crystal	space group	case	functional	result	experiment
hexagonal SnCdSeTe	P6_3mc	-	RS-DDH	calculated lowest direct bandgap 0.867 eV	-
orthorhombic BrCl	Cmcm	-0.5% isotropic strain within the (100) plane	LDA (VWN)	calculated lowest direct bandgap 1.916 eV	-
rhombohedral MgCdS2	R3m	under 6 GPa pressure	PBEsol+D3(BJ)	calculated lowest direct bandgap 2.117 eV	-
trigonal Ge2Si	P3m1	-	QSGW	calculated lowest direct bandgap 1.591 eV	-
CaLa2ZrO6	R-3	-	DFT-HSE06	calculated lowest direct bandgap 5.981 eV	-
rhombohedral CsNaLiP	R3m	-	DFT-r2SCAN	calculated lowest direct bandgap 0.488 eV	-
rhombohedral B7P2As3Sb2	R3m	+3.6% isotropic strain within the (11-20) plane	DFT-HSE06	calculated lowest direct bandgap 1.680 eV; elastic strain energy 38.26 meV/atom; average in-plane normal stress (+ tensile, − compressive) 11.24 GPa	-
tetragonal Ga5AsSb4	I-4m2	-	DFT-HSE06	calculated lowest direct bandgap 0.695 eV	GaAs0.2Sb0.8 (alloy, F-43m): band gap = 0.68 eV (polycrystal, 300 K, optical)
monoclinic KAg2PO3S	Cm	-	DFT-HSE06	calculated lowest direct bandgap 3.061 eV	-
orthorhombic SBr	Aea2	under 4 GPa pressure	MS0	calculated lowest direct bandgap 2.603 eV	-
hexagonal AgRhO2	P6_3/mmc	-	DFT-PBEsol	calculated lowest direct bandgap 0.671 eV	-
monoclinic BaAs2Bi	C2/m	-	DFT-r2SCAN	calculated lowest direct bandgap 0.765 eV	-
monoclinic Be2Si2PSb3	C2	fixed Be2Si2PAs3 cell	HSE12s	calculated lowest direct bandgap 0.748 eV	-
tetragonal LiInS2	P-4m2	-	r2SCAN+SOC	calculated lowest direct bandgap 2.340 eV	LiInS2 (Pna21): band gap = 3.59 eV (298 K)
KLi2F3	I4/mmm	-	DD-r2SCANH	calculated lowest direct bandgap 13.16 eV	-
monoclinic K2AuAgS2	C2/m	-	EV93	calculated lowest direct bandgap 2.040 eV	-